First-principles data

PBEsol predicts that a neutral vanadium vacancy in tetragonal V2Ba2O5 (space group P4/mmm) (36-atom supercell, referenced to the pure elements) (remark: doubtful: the cells may be in different spin or electronic states, so their differences needn't come from the stated change) has an E_f of 1.60 eV.
PET-MAD-S 1.6 (machine-learned potential) predicts that a neutral Te vacancy (site 4 of 7) in rhombohedral Zn5Cd2Te7 (space group R3m) (42-atom supercell, referenced to the pure elements) has an E_f of 2.52 eV.
PBEsol predicts that a neutral Ga vacancy (site 2 of 2) in AgZn7Ga4 (space group P-3m1) (48-atom cell, from the pure elements) (remark: doubtful: the cell may not be fully relaxed) has an E_f of 0.41 eV.
LDA gives a neutral native Sn interstitial in tetragonal Sn3AlLa12 (space group P4/mmm) (32-atom supercell, referenced to the pure elements) (remark: doubtful: it includes the strain energy of another functional's geometry) an E_f of 0.82 eV.
PBEsol predicts that a neutral Sn vacancy (site 1 of 4) in monoclinic ordered Sn0.4Si0.6 (space group Cm) (in the silicon-rich limit, using a cell of 30 atoms) (remark: doubtful: a label or description may not fit the structure that was computed) has an E_f of 1.16 eV.
r2SCAN gives a neutral Si vacancy (site 2 of 2) in tetragonal NbSi4C5 (space group I-4m2) (50-atom supercell, referenced to the pure elements) an E_f of 3.97 eV.
OFR2 gives neutral Sc on the Ru site in hexagonal Ru3Sc3Ge2Si (space group P-62m) (27-atom supercell, referenced to the pure elements) (remark: doubtful: it includes the strain energy of another functional's geometry) an E_f of 1.19 eV.
r2SCAN gives neutral Y on the Co site in orthorhombic Co2Y2Mg3 (space group Cmmm) (35-atom supercell, referenced to the pure elements) (remark: doubtful: the cells may be in different spin or electronic states, so their differences needn't come from the stated change) an E_f of 0.46 eV.
MS-PBEl predicts that a neutral Cu-on-Ir antisite (site 2 of 3) in La4Ir3Cu (space group Pmm2) (32-atom cell, from the pure elements) (remark: doubtful: it includes the strain energy of another functional's geometry) has an E_f of 0.39 eV.
r2SCAN gives neutral Zr on the Ti site (site 1 of 3) in monoclinic NbTi3Zr2N6 (space group Pm) (24-atom supercell, referenced to the pure elements) an E_f of 0.11 eV.
HSE06 predicts that a neutral N vacancy (next to 4 Al) in tetragonal Al2GaN3 (space group I-4m2) (54-atom supercell, referenced to the pure elements) (remark: doubtful: it includes the strain energy of another functional's geometry) has an E_f of 6.26 eV.
PBEsol gives a neutral Pd interstitial in Pd5HgSe (space group P4/mmm) (28-atom cell, from the pure elements) an E_f of 1.31 eV.
r2SCAN gives a neutral Ga vacancy in hexagonal GaZr2 (space group P6_3/mmc) (in the gallium-rich limit, using a cell of 36 atoms) an E_f of 3.69 eV.
r2SCAN gives neutral Ru on the Si site (site 1 of 2) in tetragonal Ni2CoRuSi8 (space group I4/mmm) (24-atom supercell, referenced to the pure elements) an E_f of 0.88 eV.
r2SCAN predicts that a neutral O vacancy (2-fold site) in MnCu2O5 (space group C2/m) (32-atom cell, from the pure elements) has an E_f of 1.88 eV.
PBEsol predicts that the neutral O interstitial in monoclinic MnMo6Te6 (space group C2/m) (26-atom supercell, referenced to the pure elements) (remark: not the ground state; doubtful: it includes the strain energy of another functional's geometry) has an E_f of -0.32 eV.